DFT results

Calculations on NbNi2Ga (space group P4/mmm) with DFT (LDA) yield a density of states within about 0.2 eV of the Fermi level of 0.644 states/eV per atom and a mean Fermi velocity of 4.778 10⁵ m/s.

With DFT (LDA), we obtain for InAlNSb (space group R3m) a density of states within about 0.2 eV of the Fermi level of 0.409 states/eV per atom.

Calculations on Ba2Cd2P2O (space group I4/mmm) (on the lattice of Ba2Sr2P2O) with DFT (LDA) yield a density of states within about 0.2 eV of the Fermi level of 0.296 states/eV per atom.

With hybrid DFT (HSE06), we obtain for TaVSn (space group Imma) a density of states within about 0.2 eV of the Fermi level of 0.375 states/eV per atom.